Q: What does rSCAN give for Ag2GeS3 (space group Cmc21)?
A: The electron effective mass is 0.17 m_e.

Q: What does PBE+D3(BJ) give for InScCS (space group P3m1) (remark: doubtful)?
A: The electron effective mass is 1.38 m_e.

Q: What does PBE+D3(BJ) give for AlBNAs (space group P-6m2)?
A: The electron effective mass is 0.15 m_e.

Task: estimate the LDA result for WMo3O12 (space group Pm).
Answer: electron effective mass 0.92 m_e